First-principles data

Crystal & Space group & System & Theory & Remark & Specific surface energy [J m-2] \\
\hline
(01$\bar{1}$3) Re$_2$Sc$_2$Ta$_2$W$_3$ surface & P$\bar{3}$m1 & - & r2SCAN+rVV10 & - & 3.2 \\
Mn9Pd10Ge8 & Cm & (11-1) surface & r²SCAN & - & 1.1 \\
(010) Au$_4$Mg$_7$Pt$_{23}$ surface & Cmmm & - & r²SCAN & - & 1.1 \\
(31$\bar{1}$) OSb$_3$Y$_4$ surface & C2/m & - & r²SCAN & - & 0.3 \\
(121) B$_4$VZr surface & Pbam & - & r²SCAN & - & 3.0 \\
(110) ReTa surface & Pm$\bar{3}$m & - & r²SCAN & - & 3.5 \\
(331) Al$_7$Hf$_6$Pd$_{16}$ surface & Fm$\bar{3}$m & - & r²SCAN & - & 1.8 \\
(301) AgCuKS$_4$Sb surface & I$\bar{4}$ & - & r2SCAN+rVV10 & - & 0.3 \\
(10$\bar{1}$0) MoN$_7$Ta$_6$ surface & P$\bar{6}$2m & - & r²SCAN & - & 3.0 \\
Mn3ZnB4 & Pmmm & (001) surface & r²SCAN & - & 1.6 \\
Hf(CN2)2 & C2/c & (11-1) surface & r²SCAN & - & 0.4 \\
(012) O$_3$PbSe surface & P2$_1$/m & - & r2SCAN+rVV10 & - & 0.4 \\
(10$\bar{1}$) La$_2$O$_{12}$TaWY$_3$ surface & C2 & - & r²SCAN & - & 1.3 \\
(190) ILiMg$_2$Te$_2$ surface & Cmc2$_1$ & - & r2SCAN+rVV10 & - & 0.4 \\
(210) Ga$_3$LiNi$_2$ surface & P4/mmm & without spin polarization & r²SCAN & perhaps lowered by a distortion & 1.0 \\
Tb5ZrN6 & C2/m & (40-1) surface & r²SCAN & - & 1.5 \\